Calculated properties

Within r2SCAN + spin-orbit coupling, holes in Sr4CaS5 (I4/mmm) is found to have an absolute Seebeck coefficient S(T = 300 K) at doping level N = 1e+18 cm⁻³ of 544 μV K⁻¹, an absolute Seebeck coefficient S(T = 300 K) at doping level N = 1e+19 cm⁻³ of 348 μV K⁻¹, an absolute Seebeck coefficient S(T = 300 K) at doping level N = 1e+20 cm⁻³ of 170 μV K⁻¹ and an absolute Seebeck coefficient S(T = 300 K) at doping level N = 1e+21 cm⁻³ of 59 μV K⁻¹.
Within HSE06 + spin-orbit coupling, n-type conduction in wurtzite-stannite Cu2MgSiS4 is found to have an absolute Seebeck coefficient S(T = 300 K) at doping level N = 1e+18 cm⁻³ of -328 μV K⁻¹, an absolute Seebeck coefficient S(T = 300 K) at doping level N = 1e+19 cm⁻³ of -150 μV K⁻¹, an absolute Seebeck coefficient S(T = 300 K) at doping level N = 1e+20 cm⁻³ of -88 μV K⁻¹ and an absolute Seebeck coefficient S(T = 300 K) at doping level N = 1e+21 cm⁻³ of -52 μV K⁻¹.